Computed values

Formula & Symmetry & System & Functional & Remark & Result \\
\hline
Ir2AgZn5 & I4/mmm & +1% uniaxial strain along [100] & AM05 & - & density of states within about 0.2 eV of the Fermi level 0.423 states/eV per atom \\
yttrium scandium aluminum nitride Y₂ScAlN₄ & C2/m, #12 & under uniaxial strain of -1% in the [010] direction & PET-MAD-S 1.6 (machine-learned potential) & - & volume 12.2 Å³/atom \\
SrPdPO6 & P312 & - & BLYP & doubtful: the average over energy may be far from the value at the Fermi level itself, and can even change the other way & density of states within about 0.2 eV of the Fermi level 0.640 states/eV per atom \\
Mg5ZnSe3Te3 & P3m1 & - & HSE06 & - & volume 29.1 Å³/atom \\